{"compound": "vanadium diphosphide", "space_group": "C2/m", "method": "SG4", "E_form [eV per atom]": -0.78}
{"compound": "KCsSeS", "space_group": "P3m1", "method": "DFT-PBEsol", "bulk modulus [GPa]": 16}
{"compound": "CoW2Ta3", "space_group": "P4/mmm", "system": "constrained to the Ta3W2Mo lattice", "method": "DFT (r2SCAN)", "remark": "without LO-TO splitting", "highest Γ-point phonon frequency [cm⁻¹]": 200}
{"compound": "YTeH", "space_group": "P-6m2", "method": "DFT (r2SCAN)", "remark": "doubtful", "CBM effective mass [m0]": 0.36}
{"compound": "Fe4W", "space_group": "I4/mmm", "method": "HISS", "remark": "doubtful: it relaxed to a cell whose proportions differ from the given one's by over 8%", "calculated band gap [eV]": 0.00}
{"compound": "Ga2AsSb", "space_group": "P3m1", "method": "MACE-MPA-0 (machine-learned potential)", "average volume per atom [A^3/atom]": 26.8}
{"compound": "Ga3CuIn2O6", "space_group": "C2/m", "system": "ε_biax = +1.5% in the (001) plane", "method": "hybrid DFT (HSE06)", "DOS within ~0.4 eV of EF [states/eV per atom]": 0.156, "energy relative to the unstrained structure [meV per atom]": 4.980, "mean in-plane normal stress in the tension-positive convention [GPa]": 4.259}
{"compound": "PtSn3S4Se2Te2", "space_group": "P1", "method": "PET-OMat-S+D3(BJ) (machine-learned potential)", "minimum optical phonon frequency ω_min at the Γ point (imaginary modes negative) [cm⁻¹]": 55.73}
{"compound": "In2Sc2LaN5", "space_group": "C2/m", "method": "DFT (r2SCAN)", "remark": "without LO-TO splitting", "highest Γ-point phonon frequency [cm⁻¹]": 576}
{"compound": "zinc indium selenide", "space_group": "R3m", "method": "r2SCAN+D4", "CBM effective mass [m0]": 0.09}
{"compound": "ScBiSe3", "space_group": "P21/m", "method": "hybrid DFT (HSE06)", "lattice parameter a [Å]": 6.709, "cell parameter along the b axis [Å]": 3.988, "unit cell dimension c [Å]": 11.09, "crystal density [g/cm3]": 5.677, "avg. NN distance rNN [Å]": 2.720, "lattice angle β of the conventional cell [degrees]": 104.6}
{"compound": "NaYS2", "space_group": "R-3m", "method": "DFT (r2SCAN)", "E_form [eV per atom]": -2.17}